Calculations on Ba2Mo2F11 (P32) with r2SCAN+U yield an energy above the convex hull of 105 meV per atom and a ρ of 4.56 g/cc. Calculations on RbK2TcO4 (I-42m) with r²SCAN yield a shear modulus G of 11.9 GPa, a tensile modulus of 31.9 GPa, a Poisson coefficient of 0.35, a ρ of 3.52 g/cc, a hydrostatic bulk modulus of 30.4 GPa and a universal anisotropy index (5G_V/GR + KV/KR − 6) of 1.7. With r²SCAN, we obtain for Ag₃Au₈In₂ (Cmmm, No. 65) an Ag 4d PDOS at EF (states/eV/Ag atom) of 0.036, an Au 5d PDOS at EF (states/eV/Au atom) of 0.079, an In 5s PDOS at EF (states/eV/In atom) of 0.11 and an In 5p PDOS at EF (states/eV/In atom) of 0.54. Calculations on Sc₃Fe₈Zn (R3m, No. 160) with r²SCAN yield a log-log slope of magnetic moment versus volume of 0.87 and a hydrostatic bulk modulus of 120 GPa. With r2SCAN+rVV10, we obtain for K₂Cu₂NpTe₄ (C2/m, No. 12) a hole effective mass along the b axis of 0.32 m_e and a mh at 2° to [100] of 8.7 m_e. With r2SCAN+rVV10, we obtain for ZnF₂·4H₂O (Pca2₁, No. 29) a shortest O–H distance of 0.98 Å, a shortest H–F distance of 1.54 Å and a shortest Zn–F distance of 2.03 Å. Calculations on Sc₂Zn₂Al (Immm, No. 71) with r²SCAN yield an interband contribution to ε2 at 3 eV of 7.4 and an interband contribution to ε2 at 5 eV of 9.7. Calculations on NbNiZn2 (I4/mmm) with r²SCAN yield a shortest Ni–Zn distance of 2.56 Å, a shortest Nb–Ni distance of 2.60 Å and a shortest Nb–Zn distance of 2.76 Å. Calculations on KErIn₂I₆ (R3, No. 146) with r2SCAN+rVV10 shifted to the HSE06 gap yield a refractive index at 589 nm (E ⊥ c) of 2.28 and an index of refraction for c-polarized light (589 nm) of 2.20. With r²SCAN, we obtain for IrCuZn3 (C2/m) a σ_abs/V for a small spherical nanoparticle in water at λ = 400–700 nm of 18 μm²/μm³ and a σ_abs/V for a small spherical nanoparticle in water at λ = 700–1350 nm of 5.1 μm²/μm³. Calculations on Co₂ZnC (R3̄m, No. 166) with r²SCAN yield a lightness (L*) of 75, a CIELAB a* (+ red, − green) of 0.00, a color parameter b* of 2 and a C*ab of 2. With r2SCAN+rVV10, we obtain for C₁₈H₁₂N₂O₂Pt (P2₁/c, No. 14) a nitrogen 2p occupation number per atom of 3.2, an occupied N 2p band center relative to the valence band maximum of -6.28 eV, a hydrogen 1s occupation number per atom of 0.6, an occupied H 1s band center relative to the valence band maximum of -6.70 eV, a platinum 5d occupation number per atom of 8.3 and an occupied Pt 5d band center relative to the valence band maximum of -2.38 eV.